Calculated properties

r²SCAN + T-matrix run on Si, Ag interstitial, charge state +1 (remark: not checked against measurements) finished: lowest phonon scattering resonance frequency (sharp or broad) from phase-shift analysis = 2.0 THz
r²SCAN + T-matrix run on monoclinic Ga₂O₃, C-for-O substitution, threefold-coordinated O site with two tetrahedral Ga neighbors, neutral charge state, C relaxed off-center (remark: not checked against measurements) finished: lowest phonon scattering resonance frequency (sharp or broad) from phase-shift analysis = 5.8 THz
HSE06 (partly with r²SCAN force constants) + T-matrix run on MgO, Ba-for-Mg substitution, neutral charge state (remark: not checked against measurements) finished: lowest phonon scattering resonance frequency (sharp or broad) from phase-shift analysis = 3.3 THz
PBEsol (partly with r²SCAN force constants) + T-matrix run on 3C-SiC [F4̄3m, No. 216], Fe-for-C substitution, +1 charge state, spin 1/2, Fe relaxed to an interstitial-like position next to its vacated site (remark: not checked against measurements; the defect's scattering is probably a little low; a charged defect's resonance can depend on the cell's size; leaves out scattering by the defect's spin or reorientation; from a small supercell, whose images affect the defect strongly; rough, as it relaxed to another structure than r2SCAN's; that move may be an artifact of one k-point; sensitive to a small gap between the defect's levels) finished: lowest phonon scattering resonance frequency (sharp or broad) from phase-shift analysis = 3.9 THz
r²SCAN + T-matrix run on GaN, Pt-for-Ga substitution, q = -1, 2 unpaired spins (remark: not checked against measurements; the defect's scattering is probably a little low; a charged defect's resonance can depend on the cell's size; leaves out scattering by the defect's spin or reorientation) finished: lowest phonon scattering resonance frequency (sharp or broad) from phase-shift analysis = 1.5 THz
HSE06 (partly with r²SCAN force constants) + T-matrix run on baddeleyite-type HfO₂, Si-for-Hf substitution, charge state -2 (remark: not checked against measurements; the defect's scattering is probably a little low; a charged defect's resonance can depend on the cell's size; the host's anharmonic force constants fit less well than usual) finished: lowest phonon scattering resonance frequency (sharp or broad) from phase-shift analysis = 4.4 THz
r²SCAN + T-matrix run on wurtzite ZnO [P63mc], interstitial C, charge +1, 1 unpaired electron (remark: not checked against measurements; the defect's scattering is probably a little low; a charged defect's resonance can depend on the cell's size; leaves out scattering by the defect's spin or reorientation; rough, as an atom is too loosely held to be harmonic) finished: lowest phonon scattering resonance frequency (sharp or broad) from phase-shift analysis = 2.1 THz
HSE06 (partly with r²SCAN force constants) + T-matrix run on diamond (C), substitutional Mo dopant, defect charge +2, Mo relaxes away from the ideal site (remark: not checked against measurements; from a small supercell, whose images affect the defect strongly) finished: lowest phonon scattering resonance frequency (sharp or broad) from phase-shift analysis = 7.7 THz
r²SCAN + T-matrix run on ZnInGaO₄ [R3m, No. 160], As-for-In substitution, ordered approximant, zero net defect charge (remark: not checked against measurements; the real, disordered material conducts heat much less well) finished: lowest phonon scattering resonance frequency (sharp or broad) from phase-shift analysis = 2.6 THz
HSE06 (partly with r²SCAN force constants) + T-matrix run on beta-Si₃N₄, Zn-for-Si substitution, charge state 0, 2 unpaired spins (remark: not checked against measurements; leaves out scattering by the defect's spin or reorientation; this method makes the pure crystal's conductivity far too high; the force constants are rough) finished: lowest phonon scattering resonance frequency (sharp or broad) from phase-shift analysis = 4.1 THz
r²SCAN + T-matrix run on AlSb, O interstitial, charge state -2 (remark: not checked against measurements; the defect's scattering is probably a little low; a charged defect's resonance can depend on the cell's size) finished: lowest phonon scattering resonance frequency (sharp or broad) from phase-shift analysis = 3.0 THz
HSE06 (partly with r²SCAN force constants) + T-matrix run on AlN, Sn-for-Al substitution, charge state +1 (remark: not checked against measurements; the defect's scattering is probably a little low; a charged defect's resonance can depend on the cell's size) finished: lowest phonon scattering resonance frequency (sharp or broad) from phase-shift analysis = 4.3 THz
PBEsol (partly with r²SCAN force constants) + T-matrix run on B3 AlP, H interstitial, charge state -1 (remark: not checked against measurements; the defect's scattering is probably a little low; a charged defect's resonance can depend on the cell's size; rough, as an atom is too loosely held to be harmonic) finished: lowest phonon scattering resonance frequency (sharp or broad) from phase-shift analysis = 0.71 THz
HSE06 (partly with r²SCAN force constants) + T-matrix run on wurtzite InN [P63mc], Ta on In's site, charge +2 (remark: not checked against measurements; the defect's scattering is probably a little low; a charged defect's resonance can depend on the cell's size; from a small supercell, whose images affect the defect strongly) finished: lowest phonon scattering resonance frequency (sharp or broad) from phase-shift analysis = 5.6 THz